Formula, Space group, Case, Method, Remark, Result
c-BN, -, "complex formed by Mg substituting for B and Mg substituting for B, charge -1, spin 1/2, about C2v symmetry, nucleus: N with 3 B at 1.51 to 1.53 Å and 1 Mg at 1.84 Å, 2.75 Å from the atom with the most spin, mean of 2 alike", PBEsol on HSE06 geometries, -, isotropic part of the nitrogen-14 hyperfine tensor 3.64 MHz; dipolar hyperfine coupling T of ¹⁴N (A∥ = A_iso + 2T) 6.69 MHz; ¹⁴N NQCC -2.24 MHz; integrated spin magnetization in the atom's Voronoi volume 0.115 electrons
the aqueous cleavage of the Si-O bond of Si(OSiH3)F2-OSiH3 (a cluster model of SiO2) by HF2⁻, -, "1 further explicit water, etchant at 1 mol/L, associative path", ωB97M-V/SMD//B3LYP-D4, this method missed its lab check; with so few waters the barrier may be far off, "ΔG‡ component at 25 °C from the electronic energy in vacuum 57.4 kJ mol⁻¹; solvation part of ΔG_act (continuum model, T = 25 °C) -25.0 kJ mol⁻¹; ΔZPE term of the free-energy barrier ΔG‡ at 25 °C -3.8 kJ mol⁻¹; thermal correction to ΔH‡ at 25 °C (ZPE not included) -4.8 kJ mol⁻¹; ΔG‡ − ΔH‡ at 25 °C (entropic term, −TΔS‡) 12.6 kJ mol⁻¹"
"indium gallium oxide (amorphous, 2 In per 1 Ga)", -, "In atom (bonded to 4 O and 1 H; to 6 O without the defect; 2.00 Å from the defect) at interstitial H (charge -1; as H on metal; nearest metals In at 1.8 Å, In at 2.0 Å, Ga at 2.4 Å, Ga at 3.3 Å and Ga at 3.6 Å)", LAK on r²SCAN geometries, "such values missed their lab check, which had only other elements; a learned potential made the glass; usually not the lowest form at this charge", ¹¹⁵In NQCC (C_Q) -302 MHz
ML PtS2 atop polar ML CuBiP2S6, -, "commensurate √3×√3/1×1 stack, 30° relative rotation, matching strain applied to the polar layer, its dipole moment directed towards PtS2, which faces its copper side", optB86b-vdW, not checked against measurements, theoretical band gap 1.33 eV
amorphous In-Ga-Zn oxide (In:Ga:Zn = 5:1:6), -, "Zn atom (bonded to 4 O; 3.58 Å from the defect) at interstitial H (charge -1; as a hydroxyl; nearest metals Zn at 2.4 Å, Zn at 2.4 Å, Zn at 2.4 Å, Ga at 2.6 Å and In at 2.7 Å)", LAK on r²SCAN geometries, "such values missed their lab check; a learned potential made the glass; it may ionize in a larger cell; metals trap two of the electrons, and in HSE06 such forms are almost never as stable as charge +1; includes a lasting rearrangement of the glass", nuclear quadrupole coupling constant C_Q of ⁶⁷Zn 16.8 MHz
sinoite (Si2N2O), -, "Ni substituting for Si, N↑ − N↓ equivalent to 5 μB at q = +1 and 4 μB at q = 0", r2SCAN, the spin is unsure; one charge would lose its carrier to a band; such values missed their lab check, "ħΩ (charge +1, +1/0 configuration coordinate) 41 meV; reorganisation energy λ for q = 0, starting at the q = +1 equilibrium geometry 0.54 eV; Huang–Rhys factor in charge state 0, starting from the geometry of charge state +1 8.0; ħΩ (charge 0, +1/0 configuration coordinate) 48 meV; PL FWHM (0 K, electron capture, initial charge +1) 0.52 eV"
"zinc-blende-type Zn0.67Mg0.33O alloyed with Ga, with cation-site fractions of 4.17% Ga and 2.08% compensating vacancies", -, "unstressed, disorder represented by a single Zn29Mg16Ga2O48 quasirandom cell", LDA, not checked against measurements, a 4.499 Å
Si, -, "complex formed by Ag at a substitutional site and interstitial H, charge 0, spin 1, about C3v symmetry, nucleus: Ag with 1 H at 1.96 Å and 3 Si at 2.43 to 2.44 Å, part of the defect, 2.43 Å from the atom with the most spin", r²SCAN on HSE06 geometries, "transition-metal guests' couplings missed their lab check; not fully relaxed; the orbital term is left out, and may be large", ¹⁰⁷Ag dipolar hyperfine coupling T (A_∥ = a_iso + 2T) 9.89 MHz
hydroxylated monoclinic HfO2(-111) with terminal and bridging OH densities of 2.3 and 2.3 nm⁻² respectively, -, "band of the Hf-O stretch of OH bonded to two Hf (the lower in wavenumber of 2 such; one mode per cell) at the reacting site after the step O-H* + HfBr4 → O-HfBr3* + HBr, cell area 1.3 nm²", rev-vdW-DF2, the product may have lower forms, mean length of the bonds involved in the stretch 2.156 Å
gaseous TiCl3(OEt), -, name: trichloro(ethoxo)titanium, G0W0@ωB97X-D3(BJ)//ωB97X-D3(BJ), not checked against measurements, "IE of occupied level 1, numbered from the top with degenerate levels merged 11.4 eV; IE of occupied level 2, numbered from the top with degenerate levels merged 11.4 eV; IE of occupied level 3, numbered from the top with degenerate levels merged 12.3 eV; IE of occupied level 4, numbered from the top with degenerate levels merged 12.7 eV; IE of occupied level 5, numbered from the top with degenerate levels merged 12.7 eV; IE of occupied level 6, numbered from the top with degenerate levels merged 13.0 eV"
(10-10) surface of AlN with one NH2 group bonded to each outermost aluminum and one hydrogen atom to each outermost nitrogen, -, "band of the N-H stretch of weakly hydrogen-bonded NH bonded to Al and Hf (one mode per cell) at the reacting site after the step N-H* + Hf(NEtMe)4 → N-Hf(NEtMe)3* + HNEtMe, cell area 0.9 nm²", PBEsol, not checked against measurements; the product may have lower forms, surface-normal component of the infrared intensity per cell 0.3 km/mol
β-Si3N4, -, "Fe substituting for Si, energetically preferred configuration in each charge state", HSE06, not checked against measurements, "charge-state -1 relaxation volume, Fermi level pinned to the valence band edge 7.8 Å3; relaxation volume for q = -1, E_F at the CBM 5.6 Å3"
single Mo-for-Ru substitution in the terminating Al/Ru plane of RuAl(110), -, -, rev-vdW-DF2, -, h_Mo above the clean-surface top atomic plane -0.29 Å; Mo off-centering distance 0.27 Å; shortest Mo–Ru distance 2.51 Å; shortest Mo–Al distance 2.61 Å; partial charge on Mo from Bader analysis -0.06 e; maximum host-atom displacement 0.29 Å
bare Ru(0001), -, "band of the wag of CH2 bonded to C and Ru (one mode per cell) at the reacting site after the step Pt(MeCp)Me3 → C9H15Pt* + H* (Pt(MeCp)Me3 dissociates at a C-H bond of the ring's methyl), 1.0 nm² cell", PBEsol, such values missed their lab check in r2SCAN+rVV10; the product may have lower forms, wave number (harmonic) 897 cm⁻¹
O-vacancy defect near the interface of an amorphous La2O3 film on amorphous HfO2, -, "at a depth of 2.3 Å in amorphous HfO2 from interface 1, 3-fold coordinated by Hf", TASK, one site in one model; not converged with the cell's size; a lower structure may be missing; the same calculation in HSE06 missed its lab check, (+2/+1) charge transition level above the a-La2O3 VBM 2.82 eV
CH3OH adsorbed on Ir(211) with a precoverage of 1.8 CH2CHCH2 nm⁻², -, surface cell area 1.09 nm², optB88-vdW//rev-vdW-DF2, the same calculation in rev-vdW-DF2 missed its lab check on clean surfaces, E_ads (negative if bound) -0.79 eV; ΔE_ads relative to the clean surface (positive = weaker adsorption) 0.15 eV
gaseous Co(C17H23)2 (C17H23 has SMILES CC(C)(C)c1c[c-](C(C)(C)C)c2ccccc12), -, "from the crystal with space group P21/c, 4 formula units per primitive cell", rev-vdW-DF2, -, magnitude of the molecular dipole 1.03 D; average Co–C bond length 2.146 Å
monoclinic ZrO2, -, "vanadium substituting for Zr, N↑ − N↓ equivalent to 2 μB at q = -1 and 3 μB at q = -2", HSE06, such energies were too low in their lab check, vertical photoionisation energy for electron release from charge state -2 1.86 eV
HfZrO4, P-1, "Co substituting for Hf, chemically ordered alloy, growth conditions giving the lowest formation energy, Δμ(Co) = -1.77 eV, Δμ(Hf) = -9.21 eV with respect to elemental Co and Hf", r²SCAN with HSE06 band edges, a lower state may be missing; not checked against measurements, formation energy at the VBM for charge state +2 1.33 eV
an O vacancy with added 2 H near the interface of Si4O5N2 on Si(001), -, 1.5 Å into the amorphous Si4O5N2 from interface 1, HSE06, one site in one model, total spin moment in charge state 0 0.00 μ_B
"SiO2(101) (α-cristobalite, 4.9 single silanols/nm²)", -, "reaction O-AlMe2* + MeOH → O-AlMe(OMe)* + CH4 (co-reactant's ligand exchange; following O-H* + AlMe3 → O-AlMe2* + CH4; the grafted Al is bonded to one O and one OH of the surface), 1.63 nm² supercell", r²SCAN+rVV10, -, ΔZPE‡ relative to the adsorbed pre-reaction complex -0.15 eV; ΔZPE (separated reactants → transition state) -0.13 eV; zero-point energy correction to the adsorption energy before reaction 0.02 eV; change in zero-point energy from isolated reactants to isolated products -0.03 eV
"bare (010) surface of NiSi (space group Pnma, b < a and b < c)", -, "surface Ni atom (bonded to 6 Si, and to Hf of the adsorbate; 1.4 Å below the adsorbate-free surface's top heavy atom; one of 2 alike) beside intact adsorbed HfI4, surface concentration Γ = 0.89 nm⁻²", r²SCAN ΔSCF on r²SCAN+rVV10 geometries, "its lab check passed, but had no case like this; the thin slab distorts; the surface is metastable, as it has a lower form; partly dissociated, with a bond stretched by over 18%; at best metastable, as a reacted form is lower", "binding energy offset of the nickel 2p3/2 photoemission peak from the substrate's own peak -0.41 eV; Ni 2p3/2 XPS shift due to initial-state effects, measured from the substrate's own peak -0.32 eV; final-state (screening) contribution to the Ni 2p3/2 binding energy shift from the substrate line -0.09 eV"
non-crystalline SiOₓ of composition x = 1.5 (Si44O66 cell), -, "one NH3 molecule, at one cell's bottleneck, in a ring of 10 Si and 4 O atoms, centred 1.7 Å from the nearest atom of the undisturbed glass, closest contact H to O 1.98 Å, at the transition state", r²SCAN+rVV10, "the glass is a bond-switching model; for the intact gas, which may also react with the glass; a lower path may be missing", net Bader charge on the molecule 0.02 e; greatest distance between bonded atoms of the molecule 1.027 Å; maximum displacement magnitude among the glass matrix atoms 0.84 Å; ΔE_strain of the amorphous host 1.52 eV
reaction CuI* + Zn* → ZnI* + Cu* on Cu(111), -, -, RPBE//rev-vdW-DF2, this method puts whole depositions too far uphill; an adsorbate has partly split, ΔE_rxn (species adsorbed separately) 0.09 eV